First-principles data

the Σ19 (331)[1-10] symmetric tilt grain boundary in rock-salt ZrN was studied in r²SCAN, where its minimum N-N internuclear distance equals 3.03 Å, its d_min(N-Zr) equals 2.13 Å and its minimum Zr-Zr internuclear distance equals 2.96 Å.
Within PBEsol + a Boltzmann size-effect model, LuPdAl in P-62m ((11-20) single crystal, transport along [0001], fully diffuse surface scattering (p = 0)) (remark: not checked against measurements; its bulk resistivity comes from a calculation that missed its lab check; the lattice has imaginary phonons at 295 K in one or more functionals) is found to have a resistivity at 295 K for a film thickness of 5 nm of 19.7 uOhm cm, a resistivity at 295 K for a film thickness of 10 nm of 18.2 uOhm cm and a resistivity at 295 K for a film thickness of 20 nm of 17.3 uOhm cm.
The 11 non-hydroxyl O atoms (those within 4 Å of the defect) at interstitial H (charge +1; as a hydroxyl; nearest metals Zn at 2.3 Å, In at 2.7 Å, In at 2.7 Å, In at 2.8 Å and Zn at 3.0 Å) in non-crystalline InGaZnO₄ formed by cooling at 3 kelvin per picosecond was studied in r²SCAN (remark: not checked against measurements; a learned potential made the glass; without the cell's charged background, about 0.2 eV higher per unit of positive charge), where its mean O 1s binding energy shift in the initial-state approximation, relative to the same atoms without the defect equals 0.13 eV.
Within r2SCAN+rVV10, the reaction MoOCl3* + H2 → MoHCl3(OH)* on amorphous Al₂O₃ with 7.2 OH per nm², carrying the product of O-H* + MoOCl₄ → O-MoOCl₃* + HCl (surface cell area 1.11 nm²) (remark: one patch of a glass that a learned potential made; the slab has a lower form) is found to have a d_TS(H–O) of the bond formed in the reaction of 1.15 Å, a d_TS(Mo–H) of the bond formed in the reaction of 1.87 Å, a transition-state distance of the cleaved H-H bond of 1.22 Å and a lower bound on the imaginary frequency of the transition state of 1342 cm^-1.
Within r2SCAN+rVV10, Zr single atom + V_S(top) + V_S(bottom), same column, in free-standing 1H-MoS₂ monolayer (remark: this method missed its lab check) is found to have a binding strength at the deepest site, measured from the isolated atom (positive if bound) of 6.27 eV, a relative energy of the permeation transition state (reference: isolated atom) of -2.15 eV, an energy at the most stable site relative to bulk Zr of -0.31 eV, a transition-state energy of through-layer migration, bulk zirconium as reference of 3.80 eV, an energy at the most stable site relative to an adatom on the pristine sheet of -3.31 eV and an energy of the penetration transition state referenced to the adatom on the pristine sheet of 0.81 eV.
Within PBEsol on r2SCAN+rVV10 geometries, an isolated slab with 8 metal-atom layers built from bulk P21/c HfO₂ in the (-101) orientation (H₂O uptake: 1 per 35 Å² per face) (remark: not checked against measurements; sensitive to the arrangement of H) is found to have an abs. face-to-face vacuum-level offset of 0.01 eV.
a single Ru adatom at a square-microfacet (A-type) step on Ru(0001) with Al occupying every third site along its edge was studied in transition-state theory on PBEsol (remark: the same calculation in r2SCAN+rVV10 missed its lab check on barriers; the added element's arrangement is assumed; the prefactor is assumed, and may be tenfold off), where its step-down rate per path via exchange with a step-edge atom at 25 °C equals 14000 s⁻¹, its step-down rate per path via exchange with a step-edge atom at 100 °C equals 670000 s⁻¹, its step-down rate per path via exchange with a step-edge atom at 250 °C equals 5.5e+07 s⁻¹ and its step-down rate per path via exchange with a step-edge atom at 400 °C equals 6.4e+08 s⁻¹.
Within r²SCAN, the recoil ejection of SiF2 from the surface of α-quartz SiO2(0001) with 9.7 geminal silanols per nm², then modified (OH replaced by F: 6.3 per nm²) (1.44 nm² cell, 0 K, initial velocity along the outward normal given to the whole SiF₂ unit, which is anchored by 2 Si-O bonds and whose Si sits 1.28 Å below the top atom) (remark: not checked against measurements) is found to have an energy required to fully detach neutral SiF₂ without re-optimisation of either fragment of 10.50 eV.
Within r2SCAN+rVV10, a C atom (bonded to H, O and C, and to 2 Mo of the surface) of intact adsorbed butanal on clean (110) surface of molybdenum (surface concentration Γ = 0.89 nm⁻²) is found to have a carbon–hydrogen bond length of 1.14 Å, a carbon–oxygen bond length of 1.42 Å, a d(C–C) of 1.51 Å, a minimum C–Mo bond distance to the substrate of 2.26 Å, a length of the longest bond from carbon to surface molybdenum of 2.35 Å and a height relative to the topmost heavy atom of the surface before adsorption of 1.7 Å.
The etch step (*Si)(*SiH)2SiH + Cl2(g) → (*Si)(*SiH)2SiCl + HCl(g) (Cl2 replacing H) on Si(110) surface with each topmost Si atom bonded to one H atom (cell area 1.25 nm²) was studied in r2SCAN+rVV10, where its d(Si–Cl) of the new bond in the product equals 2.09 Å.
gas-phase CH₄ activation by PtCl₂(CO) through oxidative addition to yield PtH(CH₃)Cl₂(CO) was studied in ωB97M-V//ωB97X-D3(BJ) (remark: this method missed its lab check on transition metals' reaction enthalpies; a species has a lower, rearranged form), where its ΔH of reaction at 298 K equals 33.1 kJ mol⁻¹, its Gibbs free energy of the products relative to the reactants at 100 °C and 1 bar equals 81.5 kJ mol⁻¹, its Gibbs free energy of the products relative to the reactants at 200 °C and 1 bar equals 94.3 kJ mol⁻¹, its Gibbs free energy of the products relative to the reactants at 300 °C and 1 bar equals 106.7 kJ mol⁻¹ and its Gibbs free energy of the products relative to the reactants at 400 °C and 1 bar equals 118.8 kJ mol⁻¹.
the reaction Ir(C2H4)2(Cp)* + O* → Ir(cyclo[CCHCHCHCH])(C2H4)2* + OH* on Ir(111) was studied in harmonic transition-state theory on optB88-vdW//rev-vdW-DF2 (remark: the same calculation in rev-vdW-DF2 missed its lab check on barriers; a lower path, on which other bonds change too, may exist), where its log10 k_fwd (s⁻¹ per site, unit coverages) at 200 °C equals 6.5, its log10 k_fwd (s⁻¹ per site, unit coverages) at 300 °C equals 7.6, its log10 k_fwd (s⁻¹ per site, unit coverages) at 400 °C equals 8.4 and its log10 of the reverse rate coefficient in s⁻¹ per surface site at 300 °C, for unit coverages of the reacting species equals -11.7.
The reaction NH2* + MeSH → SMe* + NH3 (MeSH = methanethiol) on amorphous Si₃N₄ with surface densities of 4.3 NH₂ and 4.3 NH per nm² (1.16 nm² supercell, gas pressure 10 Pa) was studied in transition-state theory on optB88-vdW//r2SCAN+rVV10 (remark: not checked against measurements; its edge-sharing tetrahedra may be unusually reactive; one patch of a glass that a learned potential made; the slab has a lower form), where its Arrhenius activation energy for desorption of the gaseous product at 250 °C equals 0.47 eV and its log10 of the rate coefficient for desorption of the gaseous product in s⁻¹ at 250 °C equals 10.1.
polar orthorhombic (Pca21) Hf0.25Zr0.75O2 with Sr on 3.12% of the cation sites and compensating vacancies on 1.56% of the O sites (stress-free, one quasi-random Zr24Hf7SrO63 cell) was studied in r²SCAN (remark: not checked against measurements), where its lattice parameter a equals 5.288 Å, its lattice parameter b equals 5.067 Å and its lattice parameter c equals 5.112 Å.
ZnO in P6₃mc (hexagonal wurtzite, shear plane (10-10), shear direction [0001], cell otherwise free to deform) was studied in r²SCAN, where its effective elastic constant of the slowest sound wave at shear strain γ = 21% equals 17.0 GPa and its effective elastic constant of the slowest sound wave at shear strain γ = 28% equals 4.6 GPa.
Within r2SCAN+rVV10, the reaction Al-N + H2 → Al-H + H-N of one molecule with one Al-N bond in non-crystalline AlN (one representative scissile bond (1.97 Å), attacked Al centre bound to 4 N, leaving-group N bound to 4 Al at 89°, 107° and 112° to the scissile bond) (remark: a learned potential made the glass; other bonds change too; leaves out any barrier to the bond's final parting) is found to have a ZPE correction to the barrier measured from the separated reactants (free gas and empty glass) of 0.16 eV.